Task: estimate the optB88-vdW on rev-vdW-DF2 geometries result for an ordered monolayer of the alcohol C4H10O (R-OH → RO* + ½ H2, R = butyl) on clean tungsten (110) surface (3.54 molecules per nm², 1 per cell) (remark: not checked against measurements).
Answer: SAM formation energy per molecule vs the unfunctionalized surface and gas-phase precursor (negative if exothermic) -2.04 eV